Task: estimate the rev-vdW-DF2//r²SCAN+rVV10 result for the reaction Hf(MeCp)2Me(OMe) → Hf(MeCp)2(OMe)* + Me* (Hf(MeCp)2Me(OMe) = methoxo(methyl)bis(methylcyclopentadienyl)hafnium) on amorphous HfO2 with 6.7 × 10¹⁴ F atoms/cm² (slab cell with a surface area of 1.19 nm²) (remark: not checked against measurements; one patch of a glass that a learned potential made; the slab has a lower form).
Answer: reaction energy (from the separated reactants to the adsorbed products, with the surface annealed) -1.14 eV

Q: What does r²SCAN+rVV10 give for H2O adsorbed on a full inhibitor layer of benzenethiol (bound by PhSH → C6H5S* + ½ H2; 2.0 per nm²) on bare W(110) slab (slab cell with a surface area of 1.48 nm²)?
A: The change in the cell's dipole moment on adsorption (positive if its positive end points outward) is -0.01 e Å, the change in work function on adsorption is 0.02 eV, the zero-point correction to the adsorption energy is 0.05 eV and the harmonic entropy of adsorption (250 °C, 1 bar) is -114 J/(mol K).

Q: What does r²SCAN+rVV10 give for the reaction AlHMe2 → C2H6Al* + H* (by C-H scission, on the surface's metal atoms; AlHMe2 = hydridodimethylaluminium) at a full inhibitor layer of aniline (bound by aniline → C6H6N* + ½ H2; 4.5 per nm²) on TiN(100) (clean surface) (slab cell with a surface area of 1.78 nm²) (remark: not checked against measurements; other bonds change too)?
A: The reaction energy (from the separated reactants to the adsorbed products) is 0.63 eV.

Task: estimate the transition-state theory on optB88-vdW//r²SCAN+rVV10 (no better than guessing on published processes) result for the initial uptake of MoOCl4 with no inhibitor on Si(100)-(2×1), with one Cl on each dimer atom versus amorphous SiO2 with 4.1 OH per nm² (precursor at 10 Pa) (remark: r2SCAN+rVV10 missed its lab check on sticking probabilities; first steps on ideal surfaces, not a film's selectivity; one patch of a glass that a learned potential made; the limits are for a further step that takes 1 s or no time; the slab has a lower form; this approach missed its lab check on selectivity; uptake on Cl-terminated Si may be too low).
Answer: lower limit of log10 of the uptake rate on Cl-terminated Si over that on SiO2 (250 °C) -14.1, lower limit of log10 of the uptake rate on Cl-terminated Si over that on SiO2 (400 °C) -13.6, lower limit of log10 of the uptake rate on Cl-terminated Si over that on SiO2 (550 °C) -13.2, upper limit of log10 of the uptake rate on Cl-terminated Si over that on SiO2 (250 °C) -8.4, upper limit of log10 of the uptake rate on Cl-terminated Si over that on SiO2 (400 °C) -6.6 and upper limit of log10 of the uptake rate on Cl-terminated Si over that on SiO2 (550 °C) -5.3

Task: estimate the RPBE//r²SCAN+rVV10 result for (cyclopentadienyl)trimethoxohafnium adsorbed on bare TaN(100) (cubic, distorted) (slab cell with a surface area of 1.54 nm²) (remark: not checked against measurements; a structure isn't fully relaxed; its electronic state is in doubt; the ideal slab's distortion is peculiar to this cell).
Answer: molecular adsorption energy (negative if bound) -1.28 eV

Task: estimate the HSE06-D3(BJ)//r²SCAN+rVV10 result for the reaction Ru(C5H5)* + H2 → RuH* + CpH on AlN(0001), with NH2 on three in four of the top Al atoms and NH3 on the rest, carrying the product of N-H* + RuCp2 → N-Ru(C5H5)* + CpH (1.00 nm² cell) (remark: not checked against measurements; a structure isn't fully relaxed; an approximate top, which may be no true saddle; the polar slab has an unscreened field; the reference surface relaxed to a lower form; the saddle covers only part of the step).
Answer: activation barrier (from the adsorbed state) 1.72 eV and transition-state energy (relative to the separated reactants) 1.64 eV

Q: What does transition-state theory on ωB97M-V//r²SCAN+rVV10 give for the reaction [C8H18O3P]* + Mo(CO)6 → [C8H18O3P]Mo(CO)5* + CO at a full inhibitor layer of octylphosphonic acid (bound by OctPO3H2 → OctPO3H2*; 4.5 per nm²), less one molecule per cell, on amorphous Al2O3 surface with an OH density of 7.2 nm⁻² (10 Pa gas pressure, 1.11 nm² cell) (remark: not checked against measurements; one patch of a glass that a learned potential made; the reference layer relaxed to a lower form; the slab has a lower form; with estimated vibrations)?
A: The log10 of the net rate per site in s⁻¹, ignoring competing reactions (150 °C) is -12.5, the log10 of the net rate per site in s⁻¹, ignoring competing reactions (250 °C) is -10.2 and the log10 of the net rate per site in s⁻¹, ignoring competing reactions (350 °C) is -8.5.

Q: What does transition-state theory on optB88-vdW//r²SCAN+rVV10 give for the reaction O-[C3H9Si]* + NiCp2 → O-Ni(C5H5)* + [C3H9Si]C5H5 (NiCp2 = bis(cyclopentadienyl)nickel) at a full inhibitor layer of (dimethylamino)trimethylsilane (bound by SiMe3(NMe2) + H* → SiC3H9* + C2H7N; 2.8 per nm²), less one molecule per cell, on amorphous SiO2 with 4.1 OH per nm² (1.45 nm² cell, gas at 10 Pa) (remark: not checked against measurements; a higher saddle may lie on the way; an unconfirmed saddle; includes a rearrangement of the surface; one patch of a glass that a learned potential made; the slab has a lower form; with estimated vibrations)?
A: The log10 of the net rate per site in s⁻¹, ignoring competing reactions (150 °C) is -30.6, the log10 of the net rate per site in s⁻¹, ignoring competing reactions (250 °C) is -24.9 and the log10 of the net rate per site in s⁻¹, ignoring competing reactions (350 °C) is -20.9.

Task: estimate the r²SCAN+rVV10 result for the reaction [C6H6N]* + TiBr4 → Br* + [C6H6N]TiBr3 at a full inhibitor layer of aniline (bound by aniline → C6H6N* + ½ H2; 5.4 per nm²) on bare Cu(111) slab (slab cell with a surface area of 1.48 nm²) (remark: not checked against measurements; a lower path may exist; from a constrained structure, not a true saddle).
Answer: transition-state energy (relative to the separated reactants) 5.67 eV and activation barrier (from the adsorbed state) 6.08 eV

Q: What does transition-state theory on r²SCAN+rVV10 give for the reaction [C4H9S]* + Hf(NMe2)4 → NMe2* + [C4H9S]Hf(NMe2)3 (Hf(NMe2)4 = tetrakis(dimethylamido)hafnium) at a full inhibitor layer of butanethiol (bound by BuSH → C4H9S* + H*; 5.1 per nm²), less one molecule per cell, on clean C54-TiSi2(001) (10 Pa gas pressure, 1.57 nm² cell) (remark: not checked against measurements; from a constrained structure, not a true saddle; the slab has a lower form; the true top may be higher; with estimated vibrations)?
A: The log10 of the rate constant of the reaction from the adsorbed state in s⁻¹ (250 °C) is -12.0 and the log10 of the reaction probability per collision (250 °C) is -24.5.

Q: What does transition-state theory on r²SCAN+rVV10 give for the reaction O-[C6H11]* + Ru(EtCp)2 → O-Ru(EtCp)* + [C6H11]EtCp (Ru(EtCp)2 = bis(ethylcyclopentadienyl)ruthenium) at a full inhibitor layer of 3-hexyne (bound by hexyne + H* → C6H11*; 2.8 per nm²), less one molecule per cell, on Cu2O(100) surface bearing 5.6 bridging OH groups per nm², representing the native oxide of copper (10 Pa gas pressure, 1.43 nm² cell) (remark: not checked against measurements; from a constrained structure, not a true saddle; with estimated vibrations)?
A: The log10 of the prefactor of the reaction from the adsorbed state in s⁻¹ (250 °C) is 13.5 and the log10 of the rate constant of the reaction from the adsorbed state in s⁻¹ (250 °C) is -23.3.

Q: What does transition-state theory on ωB97M-V//r²SCAN+rVV10 give for the reaction [C8H17O3P]H* + HfCp(NMe2)3 → [C8H17O3P]Hf(C5H5)(NMe2)2* + HNMe2 (HfCp(NMe2)3 = (cyclopentadienyl)tris(dimethylamido)hafnium) at a full inhibitor layer of octylphosphonic acid (bound by OctPO3H2 + NH2* → PC8H18O3* + NH3; 4.3 per nm²) on a-Si3N4 with 4.3 NH2/nm² and 4.3 NH/nm² (10 Pa gas pressure, 1.16 nm² cell) (remark: not checked against measurements; from a constrained structure, not a true saddle; its edge-sharing tetrahedra may be unusually reactive; one patch of a glass that a learned potential made; the final products' energy is unknown; the slab has a lower form; with estimated vibrations)?
A: The log10 of the net rate per site in s⁻¹, ignoring competing reactions (150 °C) is -57.0, the log10 of the net rate per site in s⁻¹, ignoring competing reactions (250 °C) is -47.0 and the log10 of the net rate per site in s⁻¹, ignoring competing reactions (350 °C) is -40.1.